DFT results

one bromine atom introduced into the amorphous TiSi structure, in one cell, at the highest saddle of the easiest endless path, with nearby atoms Ti 2.43, Si 2.53, Ti 2.64, Si 2.68, Ti 2.79, Ti 2.80, Ti 2.82 Å away
functional: r2SCAN meta-GGA
remark: a learned potential made the glass
q_Bader(Br): -0.82 e
Br partial volume (approx.): 29.7 Å^3
displacement of the most displaced host atom (Si): 2.00 angstrom

sellaite (magnesium difluoride), P incorporated on the Mg sublattice (P_Mg)
functional: DD-RSH-CAM
remark: a charge may not be stable; the host's gap may be too wide
transition level ε(-3/-4) measured from the VBM: 13.01 eV
transition level ε(-3/-4) measured down from the CBM: 1.21 eV

bilayer of BiTeCl (Te-Bi-Cl from the bottom) in AbC CaB stacking, sites lettered from the bottom, anions in capitals
functional: rev-vdW-DF2
remark: not checked against measurements; sensitive to the choice of valence shells
E_rel (reference: AbC AbC stacking): 90.04 meV per unit cell
interlayer gap Δz between the interfacial atomic planes: 3.798 angstrom

zircon-type hafnium orthosilicate, Ni incorporated on the Hf sublattice (Ni_Hf), charge 0, spin 1, about C1 symmetry, nucleus: Ni with 6 O at 2.02 to 2.21 Å, part of the defect and with the most spin
functional: HSE06 hybrid DFT
remark: transition-metal guests' couplings missed their lab check; much of the isotropic part may be the PAW potential's error; the orbital term is left out, and may be large
smallest-magnitude principal value of the ⁶¹Ni hyperfine tensor: 67.7 MHz
intermediate-magnitude principal value of the ⁶¹Ni hyperfine tensor: 72.2 MHz
⁶¹Ni A-tensor principal value of greatest magnitude: 79.1 MHz
core-electron contribution to the isotropic hyperfine constant A_iso of nickel-61: 89.2 MHz

bare (-111) surface of monoclinic ZrO2, reaction TiCl4 → TiCl3* + Cl* (dissociative adsorption), 1.33 nm² cell
functional: rev-vdW-DF2//r2SCAN+rVV10
remark: r2SCAN+rVV10 missed its lab check on barriers
reaction barrier with respect to the adsorbed initial state: 0.35 eV
energy of the activated complex with the isolated reactants taken as zero: -2.28 eV
activation energy of the backward reaction: 0.29 eV

pristine Mo(110), gain peak (mostly the C-H stretch of CH bonded to two C and N) in the infrared difference spectrum (after less before, reacting groups only, field normal to the surface, 20 cm-1 line width) of the step SiH3(NiPr2) → SiH3* + NiPr2*, 1.1 nm² cell
functional: r2SCAN+rVV10
remark: not checked against measurements; the product may have lower forms
IR intensity gained per cell (single-line equivalent at equal height): 83 km/mol

elementary step CH2CCHC* → CH2CCC* + H* at the Co/Si-terminated (110) surface of CoSi2
functional: rev-vdW-DF2
remark: not checked against measurements
ΔE of reaction with adsorbates at infinite separation: 0.54 eV

o-phase HfO2(100) on an amorphous Al2O3 layer, model's 5 O atoms bonded to two Al and two Hf in the amorphous Al2O3 in a stack
functional: PBEsol on HSE06 geometries
remark: atoms' shifts narrowly missed their lab check; one small model of the interface
mean O 1s chemical shift (initial state) from the average binding energy in the bulk-like region of the amorphous Al2O3: 0.25 eV
lowest value of the initial-state O 1s core-level shift (CLS) with the mean line inside the a-Al2O3 layer taken as zero: 0.04 eV
highest initial-state O 1s CLS from the average line in the interior of the amorphous Al2O3: 0.67 eV

As2Se3 glass, reaction As-As + HCl → As-Cl + H-As of one molecule with one As-As bond, at the bond with the lowest transition state found
functional: r2SCAN+rVV10
remark: barely checked against measurements; a learned potential made the glass; probably about 0.2 eV too low, to judge by coupled cluster on molecules; a higher saddle may lie on the way
ETS − E(lowest state of the molecule beside the bond): 0.99 eV

a-In-Zn-O (cation ratio In:Zn = 1:3), mean spectrum of 8 random O atoms, defect-free, quenched sample 5, 1 eV broadening, energy scale calibrated to ZnO's measured peak
functional: LAK with a full core hole on r2SCAN geometries
remark: such values missed their lab check; a learned potential made the glass
O K-edge onset energy (σ = 0.25 Mb): 531.78 eV
centre of gravity of the oxygen K-edge X-ray absorption spectrum over 528–548 eV: 538.50 eV
O K-edge absorption peak energy (single peak): 534.0 eV

GaN (gallium(III) nitride) (P63mc), cadmium on the gallium sublattice at a threading screw dislocation with b = [0001], Burgers vector [0001], line along [0001], lowest core structure found, one defect per 10.4 Å of line
functional: r2SCAN meta-GGA
Cd nearest-neighbour distance at the dislocation core (q = 0): 2.20 angstrom
q_Löwdin(Cd) at the dislocation core, defect charge q = 0: 1.55 e
distance from the dislocation core center to the most stable site, q = 0: 2.6 angstrom
excess Voronoi volume, in the undecorated dislocation core, of the lowest-energy site for defect charge 0: 2.4 %

N on O's site in amorphous In-Zn oxide (In:Zn = 5:1), mean over sites
functional: HSE06 (relaxed in HSE06)
remark: a learned potential made the glass; not checked against measurements, and a related check on crystals missed
effective correlation energy U: -0.14 eV

gaseous W(CO)4(thf), name: tetracarbonyl(tetrahydrofuran)tungsten
functional: ωB97M-V//ωB97X-D3(BJ)
proportion of W 5d character in the vertically ionised molecular orbital: 54 %
proportion of O 2p character in the vertically ionised molecular orbital: 24 %
proportion of C 2p character in the vertically ionised molecular orbital: 16 %
root-mean-square radius of the orbital emptied on vertical ionisation: 1.9 angstrom

a-In-Ga-O (cation ratio In:Ga = 1:5), Ga atom (bonded to 4 O; to 5 O without the defect; 2.85 Å from the defect) at interstitial H (charge +1; as a hydroxyl; nearest metals Ga at 2.3 Å, Ga at 2.5 Å, In at 2.8 Å, Ga at 2.8 Å and In at 3.3 Å)
functional: r2SCAN meta-GGA
remark: not checked against measurements; a learned potential made the glass; includes a lasting rearrangement of the glass; without the cell's charged background, about 0.2 eV higher per unit of positive charge; with the core hole its sign may differ
initial-state Ga 1s core-level shift (CLS) from the mean Ga binding energy in the defect-free film: -0.01 eV
defect-induced initial-state shift in the Ga 1s binding energy of the same atom: 0.26 eV

TDMASn adsorption on bare Al(111), coverage 0.91 per nm², intact
functional: r2SCAN+rVV10
remark: partly dissociated, with a bond stretched by over 18%; at best metastable, as a reacted form is lower in r2SCAN+rVV10
shortest bond length between an Sn atom of the adsorbate and an Al atom of the surface: 2.99 angstrom
shortest bond length between an N atom of the adsorbate and an Al atom of the surface: 1.94 angstrom
largest change in Sn–N bond distance upon adsorption: 0.500 angstrom
largest change in C–N bond distance upon adsorption: 0.016 angstrom

CHCHO* dissociation into HCO* and CH* on Ir(100)
functional: RPBE//rev-vdW-DF2
remark: not checked against measurements
ΔE of reaction with adsorbates at infinite separation: -0.60 eV